Computed values

Within PET-MAD, in a cluster expansion on structures that the potential relaxed and DFT didn't, Ba2Sr(PO4)2 [No. 166] (pair: Ba Sr) is found to have an antisite fraction at 1000 K from an MLIP-based cluster expansion of 65.9 % and an ordering energy from an MLIP-based cluster expansion of -1 meV atom⁻¹.